Computed values

At the DFT-HSE06 level, O-deficient site (V_O) with added H close to the a-Al2O3/a-InGaZn4O7 interface (0.7 angstroms inside the Al2O3 (amorphous) from interface 1) (remark: one site in one model; the passivant doesn't stay bonded at the defect; its depth differs with its charge) shows a net spin moment (charge state +2) of 1 μB, a length of the H atom's shortest bond, to O (charge state +2) of 1.014 Å, an intrinsic atomic orbital (IAO) charge of the H atom (charge state +2) of 0.40 e and a largest Hirshfeld spin of one atom, on Al (charge state +2) of 0.31 μB.
According to DFT-HSE06, near-interfacial V_O in an amorphous HfO2/In3GaZn2O8 bilayer, both layers amorphous (layer: amorphous In3GaZn2O8, distance from interface 2: 6.6 Å, bonded atoms: 1 Ga + 1 In + 1 Zn) (remark: one site in one model; the defect moves or rebonds away from this site) has a net spin moment (charge state +1) of 1 μB, a shortest distance across the vacancy, Ga-Zn (charge state +1) of 2.91 Å and a largest Hirshfeld spin of one atom, on Ga (charge state +1) of 0.31 μB.
At the DFT-HSE06 level, near-interfacial V_O in an amorphous Al2O3/SiO2 bilayer, both layers amorphous (z = 2.6 Å into a-Al2O3 (z = 0 at interface 1), bonding neighbors: 3 Al) (remark: one site in one model) shows a net spin moment (charge state -1) of 1 μB, a shortest distance across the vacancy, Al-Al (charge state -1) of 2.60 Å and a largest Hirshfeld spin of one atom, on Al (charge state -1) of 0.38 μB.
According to DFT-HSE06, nitrogen vacancy near the Si3N4/Si(001) interface (z = 2.4 Å into a-Si3N4 (z = 0 at interface 1), bonding neighbors: 3 Si) (remark: one site in one model) has a net spin moment (charge state -1) of 0.00 μB and a shortest distance across the vacancy, Si-Si (charge state -1) of 2.42 Å.
According to DFT-HSE06, F on S's site beside a vacancy of S in the same plane in free-standing monolayer 2H-MoS2 (remark: the spin is unsure; such sites, shapes and spins missed their lab check) has a net spin moment (charge -1) of 2 μB.
According to DFT-HSE06, an N vacancy near the interface of SiO2 on Si3N4 (0.3 Å into the amorphous Si3N4 from interface 2, at a site bonded to 3 Si) (remark: one site in one model) has a net spin moment (charge state -1) of 0.00 μB and a shortest distance across the vacancy, Si-Si (charge state -1) of 2.30 Å.
According to DFT-HSE06, an O dangling bond (backed by one Si) near the interface of SiO2 on Si(001) under 1.5% biaxial compression (5.4 Å into the amorphous SiO2 from interface 1) (remark: one site in one model) has a net spin moment (charge state 0) of 1 μB, a length of the O atom's shortest bond, to Si (charge state 0) of 1.655 Å, an intrinsic atomic orbital (IAO) charge of the O atom (charge state 0) of -0.50 e and a largest Hirshfeld spin of one atom, on O (charge state 0) of 0.88 μB.
According to DFT-HSE06, substitutional Zn on the Ge site in a freestanding puckered GeSe monolayer (remark: such sites, shapes and spins missed their lab check) has a net spin moment (charge +2) of 0.0 μB, a distance from the Zn atom to its nearest neighbour, Se (charge +2) of 2.42 Å, a Bader charge of the Zn atom (charge +2) of 0.83 e, a net spin moment (charge 0) of 0.0 μB, a distance from the Zn atom to its nearest neighbour, Se (charge 0) of 2.38 Å and a Bader charge of the Zn atom (charge 0) of 0.80 e.
At the DFT-HSE06 level, interstitial H near the a-Al2O3/a-InGaZnO4 interface (2.1 Å from interface 1 in a-InGaZnO4, bonded to 1 O for q = +1 and to 1 Zn for q = -1) (remark: one site in one model) shows a net spin moment (charge state 0) of 1 μB, an intrinsic atomic orbital (IAO) charge of the H atom (charge state 0) of 0.02 e and a largest Hirshfeld spin of one atom, on H (charge state 0) of 0.56 μB.
At the DFT-HSE06 level, a carbon dangling bond back-bonded to three silicon atoms near the interface of SiO2 with the (1-100) face of 4H-SiC (interface 1, 0.4 Å inside the 4H-SiC) (remark: one site in one model) shows a net spin moment (charge state +1) of 0.00 μB, a length of the C atom's shortest bond, to Si (charge state +1) of 1.839 Å and an intrinsic atomic orbital (IAO) charge of the C atom (charge state +1) of -0.58 e.
According to DFT-HSE06, interstitial H near the interface of SiO2 on Si0.75Ge0.25(110) strained to Si (0.6 Å into the Si0.75Ge0.25 from interface 2, bonded to 2 Si at charge +1, bonded to 1 Si at charge -1) (remark: one site in one model) has a net spin moment (charge state +1) of 0.00 μB, a length of the H atom's shortest bond, to Si (charge state +1) of 1.598 Å and an intrinsic atomic orbital (IAO) charge of the H atom (charge state +1) of -0.14 e.
According to DFT-HSE06, an adatom of H on free-standing monolayer 1T-ZrS2 (remark: a carrier spreads over the cell; such sites, shapes and spins missed their lab check) has a net spin moment (charge 0) of 1 μB, a distance from the H atom to its nearest neighbour, S (charge 0) of 1.34 Å, a height of the H atom above the sheet's outer atomic plane (charge 0) of 1.29 Å and a Bader charge of the H atom (charge 0) of 0.07 e.
At the DFT-HSE06 level, an O vacancy with added S near the interface of amorphous Al2O3 on bixbyite In2O3(001) (0.1 Å into the amorphous Al2O3 from interface 1) (remark: one site in one model) shows a net spin moment (charge state +1) of 1 μB, a length of the S atom's shortest bond, to Al (charge state +1) of 2.27 Å, an intrinsic atomic orbital (IAO) charge of the S atom (charge state +1) of -0.10 e and a largest Hirshfeld spin of one atom, on S (charge state +1) of 0.45 μB.
According to DFT-HSE06, an O vacancy near an interface of the HfO2/SiO2/Si(001) stack (in amorphous SiO2, 2.2 Å from interface 1 with the upper Si(001) face, site coordinated by 2 Si) (remark: one site in one model) has a net spin moment (charge state 0) of 0.00 μB and a shortest distance across the vacancy, Si-Si (charge state 0) of 2.51 Å.
At the DFT-HSE06 level, near-interfacial V_O in an amorphous SiO2/InGaZnO4 bilayer, both layers amorphous (site with 1 Ga and 2 Zn neighbors in amorphous InGaZnO4, 2.2 Å away from interface 2) (remark: one site in one model) shows a net spin moment (charge state +1) of 1 μB, a shortest distance across the vacancy, Zn-Zn (charge state +1) of 2.65 Å and a largest Hirshfeld spin of one atom, on Zn (charge state +1) of 0.33 μB.
According to DFT-HSE06, an N vacancy near the interface of SiO2 on the polar faces of GaN (d = 3.9 Å from interface 1 into GaN, (0001) Ga-face of GaN abutting SiO2, NN: 4 Ga) (remark: one site in one model) has a net spin moment (charge state +3) of 0.00 μB and a shortest distance across the vacancy, Ga-Ga (charge state +3) of 3.89 Å.